First-principles data

(0 1 0)-oriented ordered Cd$_{0.2}$Zn$_{0.8}$Te surface (space group Cm), 8.7 Å slab
functional: PBEsol
ionization potential: 5.21 eV

(0 1 0)-oriented SnPb$_4$S$_4$Se surface (space group Cm), 6.3 Å slab
functional: HSE03
calculated band gap: 0.74 eV

LaIr (space group P63/mmc), (10-10) surface, 11.5 Å film
functional: r²SCAN
mean distance to the nearest neighbour: 2.858 Å
distance between the film's outermost nuclei: 9.857 Å
shortest distance between two atoms: 2.746 Å

AuK$_2$P (space group Cmcm), Se dopant on a P site, 1/8 substitution
functional: HSE06
calculated widest gap near the Fermi level: 1.254 eV
calculated gap between filled and empty levels: 0.000 eV

(0 1 0)-oriented Lu$_2$S$_2$Te surface (space group Immm), 7.8 Å slab
functional: HSE06
ionization potential: 5.92 eV

In$_2$Al$_2$ScY$_3$N$_8$ (space group P2/m)
functional: PBEsol
remark: doubtful: the cell and its end members may not have kept one structure
energy of mixing from Y3Sc3In2N8 and Y3Al3In2N8 in the P2/m structure: 13.02 meV/atom

NiTi (space group P21/m)
functional: PBEsol+DMFT
largest lasting moment of a d shell in the paramagnet: 0.118 μB
largest instantaneous moment of a d shell: 1.631 μB
mass enhancement of the quasiparticles: 1.212

(11-20)-oriented ZnAgPt$_2$Sc$_4$ surface (space group R-3m), 7.0 Å slab
functional: AM05
remark: doubtful: it includes the strain energy of another functional's geometry
surface energy: 1.44 J/m²

MnCo$_2$CSn (space group P4/mmm)
functional: PBEsol
density of states within about 0.4 eV of the Fermi level: 0.816 states/eV per atom
spin polarisation near the Fermi level: -13.38 %
largest spin moment on one atom: 0.602 μB

Ga$_2$Mg$_2$S$_5$ (space group P-3m1)
functional: HSE06+D3
lattice constant a: 3.687 Å
lattice constant c: 15.31 Å
density: 3.210 g/cm³
mean distance to the nearest neighbour: 2.337 Å
mean spacing of the layers: 15.31 Å

PtLaAs (space group P6$_3$/mmc)
functional: PBEsol
density of states within about 0.4 eV of the Fermi level: 0.378 states/eV per atom

Cu$_2$RuSc$_8$ (space group P-1), neutral vacancy on the Sc sublattice (next to 1 Cu and 1 Ru), cell size N$_{atoms}$ = 33
functional: HSE06
remark: doubtful: a label or description may not fit the structure that was computed
density of states within about 0.4 eV of the Fermi level: 0.583 states/eV per atom

CoTl$_3$Cl$_5$ (space group I4/mcm), neutral vacancy on the Cl sublattice (4-fold site), cell size N$_{atoms}$ = 36
functional: PBEsol+DMFT
largest lasting moment of a d shell in the paramagnet: 2.884 μB
largest instantaneous moment of a d shell: 2.906 μB

Nb$_2$LiKO$_6$ (space group R3)
functional: vdW-DF-cx
remark: doubtful: the cell is unstable against strain in DFT
shear modulus (Hill average): 54.74 GPa
Young's modulus (Hill average): 137.8 GPa
Poisson's ratio (Hill average): 0.258
longitudinal speed of sound in a polycrystal: 6.168 km/s
transverse speed of sound in a polycrystal: 3.520 km/s
elastic Debye temperature: 504.2 K

VWMoRu (space group F-43m), neutral Mo vacancy, 32-atom cell
functional: HSE06
density of states within about 0.4 eV of the Fermi level: 0.785 states/eV per atom

Bi$_3$Sb$_9$Se$_{10}$Cl$_2$Te$_6$ (space group P1), dopants on nearby sites
functional: LDA
remark: doubtful: it includes the strain energy of another functional's geometry
interaction energy of the pair (negative for attraction): -0.125 eV

Cd4ZnS5 (space group R3m), (11-20) surface, 4.0 Å film
functional: r²SCAN
surface energy: 0.38 J/m²

Ni$_2$Cu$_3$CoMn$_2$ (space group Fmmm)
functional: BEEF-vdW
density of states within about 0.4 eV of the Fermi level: 0.681 states/eV per atom
spin polarisation near the Fermi level: -26.35 %
largest spin moment on one atom: 3.523 μB
energy of mixing from MnCo2Ni and MnCu2Ni in the P4/mmm structure: 5.874 meV/atom

(11-20)-oriented ordered Ga$_{0.5}$Al$_{0.5}$Bi surface (space group R3m), 4.5 Å slab
functional: PBEsol
calculated band gap: 0.81 eV

VAgF$_6$ (space group C2/m), neutral H in an interstitial position, relative to the pure elements, supercell of 32 atoms
functional: mBEEF
remark: doubtful: it includes the strain energy of another functional's geometry
defect formation energy: -0.39 eV

FeTaTi$_2$ (space group I4/mmm)
functional: PBEsol
remark: doubtful: it relaxed to a cell whose proportions differ from the given one's by over 8%
net moment: 0.04 μB per atom

InZr$_4$GeN$_2$ (space group P-6m2), neutral vacancy on the N sublattice, cell size N$_{atoms}$ = 32
functional: HSE06
density of states within about 0.4 eV of the Fermi level: 0.401 states/eV per atom

(1 0 0)-oriented Ga$_2$In$_2$Ca surface (space group I4/mmm), 9.1 Å slab
functional: mTASK
calculated band gap: 0.00 eV

CoNi5Zn6 (space group Cmmm)
functional: PET-OMat-S (machine-learned potential)
remark: without LO-TO splitting
top optical phonon: 261 cm⁻¹